First-principles data

Crystal & Symmetry & System & Theory & Remark & Optical index n & Birefringence δ & expt. \\
\hline
xenotime TbPO4 & - & - & B3LYP & of the electrons alone, at long wavelengths & 1.73 & 0.102 & refractive index 1.677 (at 589 nm, in the basal plane) \\
LiCuVO4 & Imma & - & PBE0 & of the electrons alone, at long wavelengths & 2.03 & 0.213 & - \\
Li2GeO3 & Cmc2_1, #36 & - & r²SCAN+D3 & of the electrons alone, at long wavelengths & 1.69 & 0.0352 & refractive index 1.73 (orthorhombic, at 589 nm, single value) \\
ScF3 & Pm-3m & on the r2SCAN structure & r²SCAN with independent particles and r²SCAN's gap, at long wavelengths & - & 1.47 & 0.000 & refractive index 1.401 (at 589 nm, only one index listed) \\